We ran PET-OMAD-S (machine-learned potential) on TiTaWRh in F-43m, cubic and found that its volume is 15.5 Å³ per atom. We ran DFT (r2SCAN) on ZnCd3Te4 in I-42m, tetragonal (remark: doubtful) and found that its lattice thermal conductivity across the c axis at 300 K is 4.935 W/(m K). When In2Sb2SeSTe4 in P2/m is calculated with HSE06+D3(BJ), the volume is 27.4 Å³ per atom. We ran HISS on ZrZnCoAl in F-43m, cubic and found that its mean electron mass is 1.15 electron masses. When Sn3Ge4C in P3m1 (at 3 GPa) is calculated with DFT (r2SCAN), the lowest optical phonon at the zone centre (negative if imaginary) is 27.54 cm⁻¹. When SrCuSn2Si in I4mm (on the lattice of SrPtSn2Si) is calculated with HSE12s (remark: without LO-TO splitting), the top optical phonon is 310 cm⁻¹. In the lab, SiC (6H, P63mc) shows a thermal conductivity of 490 W/(m K) (single crystal, in the basal plane, 300 K, high purity) and a thermal conductivity of 273 W/(m K) (single crystal, along c, 300 K, semi-insulating). In the lab, SiC (phase not stated) shows a thermal conductivity of 4.9 W/(cm K), or 490 W/(m K) (approximate). When wurtzite SiC is calculated with DFT (r2SCAN), the lowest optical phonon at the zone centre (negative if imaginary) is 271.4 cm⁻¹, the mean lattice thermal conductivity at 300 K is 466.4 W/(m K), the lattice thermal conductivity across the c axis at 300 K is 487.9 W/(m K), the lattice thermal conductivity along the c axis at 300 K is 423.5 W/(m K) and the mean lattice thermal conductivity at 300 K with a single isotope of each element is 526.1 W/(m K). When MgCd2HgSe4 in I-42m, tetragonal (+1.2% isotropic strain within the (001) plane) is calculated with PET-MAD-S 1.6 (machine-learned potential), the energy relative to the unstrained cell is 1.080 meV/atom and the mean in-plane stress, positive in tension is 0.501 GPa. We ran hybrid DFT (HSE06) on InCu2Bi in Pmmn, orthorhombic and found that its energy of formation is 0.02 eV per atom. When wurtzite GaAs in P63mc is calculated with PET-OMAD-S+D3(BJ) (machine-learned potential), the lowest optical phonon at the zone centre (negative if imaginary) is 49.05 cm⁻¹. When Eu2FeH6 in Fm-3m is calculated with DFT (r2SCAN), the largest spin moment on one atom is 6.797 μB. When In2Ga3P4Sb in R3m (-1.6% biaxial strain in the (0001) plane) is calculated with PET-MAD-S 1.6 (machine-learned potential), the lowest optical phonon at the zone centre (negative if imaginary) is 38.54 cm⁻¹. When TiPd3Zn2 in P4/mmm, tetragonal is calculated with DFT (r2SCAN), the lattice constant a is 2.875 Å, the lattice constant c is 10.47 Å, the density is 9.556 g/cm³, the mean distance to the nearest neighbour is 2.658 Å and the mean distance from Ti to its 12 nearest neighbours is 2.800 Å. When Fr2CaH4 in I4/mmm, tetragonal is calculated with DFT-PBEsol, the elastic constant C13 is 6.73 GPa, the elastic constant C33 is 31.48 GPa, the elastic constant C44 is 7.08 GPa, the Poisson's ratio (Hill average) is 0.230, the longitudinal speed of sound in a polycrystal is 2.488 km/s and the transverse speed of sound in a polycrystal is 1.474 km/s. We ran DFT (LDA) on Cs2H2FI3 in Fmm2, orthorhombic and found that its mean electron mass is 0.36 electron masses. We ran r2SCANh+SOC on Ag2HgSiTeSe3 in Pmn2_1, orthorhombic and found that its energy of mixing from Ag2HgSiTe4 and Ag2HgSiSe4 in the Pmn21 structure is 15.43 meV/atom. When MgIrCuAl in F-43m, cubic is calculated with DFT-PBEsol (remark: without LO-TO splitting), the top optical phonon is 339 cm⁻¹. When Sr2NiO3 in Immm, orthorhombic is calculated with optPBE-vdW, the net moment is 0.03 μB per atom. When Ag2In in Cmcm (-0.75% biaxial strain in the (001) plane) is calculated with hybrid DFT (HSE06), the density of states within about 0.2 eV of the Fermi level is 0.247 states/eV per atom, the energy relative to the unstrained cell is 0.780 meV/atom and the mean in-plane stress, positive in tension is -0.728 GPa. When AgIrCu in P4/nmm, tetragonal is calculated with rSCAN, the density of states within about 0.2 eV of the Fermi level is 0.843 states/eV per atom. When FeRh2In in P4/mmm, tetragonal (-4.5% uniaxial strain parallel to [100]) is calculated with hybrid DFT (HSE06), the volume is 14.8 Å³ per atom. We ran AM05 on Au2AgAl in P4/mmm, tetragonal and found that its volume is 16.3 Å³ per atom. We ran DFT-PBEsol on Mg2GeZnO4 in Pmm2, orthorhombic (fixed Mg2SnZnO4 cell) and found that its lowest optical phonon at the zone centre (negative if imaginary) is -248.6 cm⁻¹, its mean electronic relative permittivity is 5.633 and its long-wavelength refractive index (mean over directions) is 2.373. When MoAl in Fd-3m, cubic is calculated with AM05 (remark: doubtful), the mean Fermi velocity is 4.569 10⁵ m/s.